{"compound": "near-interface Si dangling bond with one Si–Si and two Si–O back bonds in a stack of SiO2 on Si0.75Ge0.25(110) coherently strained to Si", "system": "1.4 Å into the amorphous SiO2 from interface 1, total charge 0, reaction: Si• + H2S → Si-SH + H", "method": "LC-ωPBE", "remark": "one path at one site in one model; the bonds that change differ from those named; the released atom ends up bonded, not free; an end point may not be fully relaxed; the path dips below its start; not checked against measurements", "energy of the initial state relative to the neutral dangling bond alone and H2S in the gas [eV]": 0.74}
{"compound": "trivalent silicon defect bonded to three oxygen atoms near the interface of SiO2 on the polar faces of 4H-SiC", "system": "4.6 Å into the amorphous SiO2 from interface 1, the Si face, (0001), of 4H-SiC against SiO2, total charge 0, reaction: Si• + H2S → Si-SH + H", "method": "hybrid DFT (HSE06)", "remark": "one path at one site in one model; an end point may not be fully relaxed; the path dips below its start; not checked against measurements", "energy of the initial state relative to the neutral dangling bond alone and H2S in the gas [eV]": 0.29}